## orthorhombic Ti-Au compound Ti$_5$Au (Cmmm, No. 65)
r²SCAN results
volume per atom: 17 Å³/atom

## rhombohedral CsNa$_2$LaCl$_6$ (cesium sodium lanthanum chloride) (R3, No. 146)
HSE results
volume per atom: 32 Å³/atom